First-principles data

When the gas-phase oxidative addition Ir(EtCp) + NH3 → IrH(EtCp)(NH2) is calculated with ωB97X-D3(BJ), the Hirshfeld charge on the Ir in the first reactant is 0.04 e, the N-H distance (reacting bond in the second reactant) is 1.01 Å, the N-H Mayer bond order (reacting bond in the second reactant) is 1.00 and the Hirshfeld charge on the N in the second reactant is -0.33 e. When the gas-phase oxidative addition Ir(C2H4)(acac) + HCl → IrH(C2H4)(acac)Cl (acac: acetylacetonate) is calculated with ωB97X-D3(BJ), the Hirshfeld charge on the Ir in the first reactant is 0.18 e, the Cl-H distance (reacting bond in the second reactant) is 1.28 Å, the Cl-H Mayer bond order (reacting bond in the second reactant) is 0.99 and the Hirshfeld charge on the Cl in the second reactant is -0.13 e. When the gas-phase oxygen transfer Ir(C2H4)Cp + N2O → IrO(C2H4)Cp + N2 is calculated with ωB97X-D3(BJ), the Hirshfeld charge on the Ir in the first reactant is 0.16 e, the N-O distance (reacting bond in the second reactant) is 1.18 Å, the N-O Mayer bond order (reacting bond in the second reactant) is 1.74 and the Hirshfeld charge on the N at the reaction site in the second reactant is 0.22 e. When the gas-phase oxidative addition Ir(EtCp)(CO) + H2 → IrH2(EtCp)(CO) is calculated with ωB97X-D3(BJ), the Hirshfeld charge on the Ir in the first reactant is 0.02 e, the H-H distance (reacting bond in the second reactant) is 0.76 Å and the H-H Mayer bond order (reacting bond in the second reactant) is 1.00. When the gas-phase oxidative addition IrCp(CO) + SiH2Cl2 → IrH(SiHCl2)Cp(CO) is calculated with ωB97X-D3(BJ), the Hirshfeld charge on the Ir in the first reactant is 0.03 e, the Si-H distance (reacting bond in the second reactant) is 1.47 Å, the Si-H Mayer bond order (reacting bond in the second reactant) is 0.94 and the Hirshfeld charge on the Si in the second reactant is 0.35 e. We ran ωB97X-D3(BJ) on the gas-phase oxidative addition Ir(Me-amd)(CO)2 + H2 → IrH2(Me-amd)(CO)2 (Me-amd: N,N'-dimethylacetamidinate) and found that its Hirshfeld charge on the Ir in the first reactant is 0.06 e, its H-H distance (reacting bond in the second reactant) is 0.76 Å and its H-H Mayer bond order (reacting bond in the second reactant) is 1.00. When the formation of IrH(CH2CHCH2)Cl(CO)3 from Ir(CH2CHCH2)(CO)3 and HCl by gas-phase oxidative addition is calculated with ωB97X-D3(BJ), the Hirshfeld charge on the Ir in the first reactant is 0.07 e, the Cl-H distance (reacting bond in the second reactant) is 1.28 Å, the Cl-H Mayer bond order (reacting bond in the second reactant) is 0.99 and the Hirshfeld charge on the Cl in the second reactant is -0.13 e. When the gas-phase oxidative addition of Si2H6 to Ir(acac)(CO) to give Ir(SiH3)2(acac)(CO) (acac: acetylacetonate) is calculated with ωB97X-D3(BJ), the Hirshfeld charge on the Ir in the first reactant is 0.11 e, the Si-Si distance (reacting bond in the second reactant) is 2.33 Å, the Si-Si Mayer bond order (reacting bond in the second reactant) is 0.95 and the Hirshfeld charge on the Si at the reaction site in the second reactant is 0.2 e.